Simulation summary

## monoclinic CsRbH4As2 in Pm
MACE-MPA-0+D3(BJ) (machine-learned potential) results
formation enthalpy: -0.26 eV per atom

## hexagonal ScInSe2 in P6_3/mmc, same cell size and shape as ScInS2
r2SCAN meta-GGA results
remark: without LO-TO splitting
highest optical phonon frequency at Γ: 324 cm⁻¹

## monoclinic Y4BiP2Se in P2/m
r2SCAN meta-GGA results
mean distance d_avg of the 6 nearest atoms from the Bi site: 3.052 angstrom

## triclinic CaPbCl2I2 in P-1
r2SCAN+rVV10 results
mean atomic volume: 35.6 A^3/atom

## KBaHgBi in F-43m
DFT (PBEsol) results
remark: doubtful
direction-averaged optical dielectric constant: 20.65
directionally averaged lattice thermal conductivity κL at 300 K: 0.439 W/m-K
isotopically pure lattice thermal conductivity κ_pure at 300 K, averaged over x, y and z: 0.440 W/m-K
direction-averaged n(0): 4.544

## orthorhombic Al2S2BrI in Pmm2
rVV10 results
lowest q = 0 optical phonon frequency ν_opt (minus sign if imaginary): 67.01 cm⁻¹

## trigonal Al3AsSb2 in P3m1, under an applied pressure of 0.5 GPa
DFT (PBEsol) results
remark: without LO-TO splitting
highest optical phonon frequency at Γ: 357 cm⁻¹

## monoclinic K4Pt2Se3S in C2
DFT (PBEsol) results
bulk modulus K: 33 GPa